{"compound": "PbZrO3", "space_group": "Pbam", "system": "W on Pb's site, on the 4h site with 8 O neighbours at a mean 2.73 Å", "method": "DFT-HSE06", "remark": "this charge state isn't settled", "nearest-neighbour distance d_NN of W (neighbour: O), charge -2 [Å]": 2.11, "W dopant offset from the lattice site at q = -2 [Å]": 1.39, "nearest-neighbour distance d_NN of W (neighbour: O), charge -4 [Å]": 2.13, "W dopant offset from the lattice site at q = -4 [Å]": 1.49}